First-principles data

transition-state theory on RPBE//r2SCAN+rVV10 run on amorphous SiO2 with 4.1 OH per nm², etch step (*O)3SiCl + HF(g) → (*O)2SiClF + *OH (HF breaking the Si-O back bond), at the Si that starts bonded to O at 1.61, O at 1.63, O at 1.64 and Cl at 2.01 Å, whose 1.64 Å bond breaks, 1.45 nm² cell (remark: r2SCAN+rVV10 missed its lab check on barriers; one patch of a glass that a learned potential made; one site of one small amorphous model; the surface is metastable, as it has a lower form) finished: log10 of the elementary-step rate per free surface site in s⁻¹ from the gas at p = 1 Torr and T = 25 °C = -15.9, log10 of the elementary-step rate per free surface site in s⁻¹ from the gas at p = 1 Torr and T = 250 °C = -8.1, log10 of the elementary-step rate per free surface site in s⁻¹ from the gas at p = 1 Torr and T = 600 °C = -3.9, decadic logarithm of the barrier-crossing rate constant in s⁻¹ from the adsorbed state at 25 °C = -11.2, decadic logarithm of the barrier-crossing rate constant in s⁻¹ from the adsorbed state at 250 °C = -1.2, decadic logarithm of the barrier-crossing rate constant in s⁻¹ from the adsorbed state at 600 °C = 4.1
transition-state theory on HSE06-D3(BJ)//r2SCAN+rVV10 run on chlorine-covered silicon (110) surface, reaction SiH4(g) + Cl* → H* + SiH3Cl(g) (exchange with a surface group; the two bonds swap partners) at a surface Si atom, 1.25 nm² simulation cell (remark: not checked against measurements; includes the strain of a crowded layer) finished: common logarithm of the barrier-crossing frequency per free site, in s⁻¹, from the gas at 1 Torr and 400 °C = -13.4, common logarithm of the barrier-crossing frequency per free site, in s⁻¹, from the gas at 1 Torr and 600 °C = -9.7, common logarithm of the barrier-crossing frequency per free site, in s⁻¹, from the gas at 1 Torr and 800 °C = -7.4, common logarithm of the barrier-crossing frequency per free site, in s⁻¹, from the gas at 1 Torr and 1000 °C = -5.8, log k (base 10, s⁻¹) referenced to the adsorbed state, T = 400 °C = -6.5